Within SCAN, HAuO<sub>2</sub> (space group Pmn2<sub>1</sub>, #31) (pressure: 10 GPa) is found to have a density of states within about 0.2 eV of the Fermi level of 0.349 states/eV per atom.

Within PBEsol, PtTa<sub>4</sub>C<sub>4</sub>Sn (space group P3m1, #156) is found to have a density of states within about 0.2 eV of the Fermi level of 0.588 states/eV per atom.

Within PBE, CrTaN<sub>2</sub> (space group P-6m2, #187) (remark: not the ground state) is found to have a density of states within about 0.2 eV of the Fermi level of 0.624 states/eV per atom, a mean Fermi velocity of 1.981 10⁵ m/s, a spin polarisation near the Fermi level of 72.08 % and a largest spin moment on one atom of 0.812 μB.

Within PBE, WNbO<sub>4</sub> (space group Cmmm, #65) (pressure: 2 GPa) is found to have a density of states within about 0.2 eV of the Fermi level of 0.489 states/eV per atom.

Within LDA, Ir<sub>3</sub>NdB<sub>2</sub> (space group P6/mmm, #191) (+2.4% strain applied along the [11-20] axis) is found to have a density of states within about 0.2 eV of the Fermi level of 1.926 states/eV per atom, a spin polarisation near the Fermi level of 92.10 % and a largest spin moment on one atom of 3.281 μB.

In<sub>2</sub>Cu (space group Fm-3m, #225) was studied in r2SCAN, where its density of states within about 0.2 eV of the Fermi level equals 0.324 states/eV per atom and its mean Fermi velocity equals 13.15 10⁵ m/s.

Within PBE, WNbGeSi<sub>3</sub> (space group Cm, #8) (pressure: 8 GPa) is found to have a density of states within about 0.2 eV of the Fermi level of 0.257 states/eV per atom.

Within PBE, SnRuSr<sub>2</sub>O<sub>6</sub> (space group I4/m, #87) (remark: not the ground state) is found to have a density of states within about 0.2 eV of the Fermi level of 0.390 states/eV per atom and a spin polarisation near the Fermi level of -99.78 %.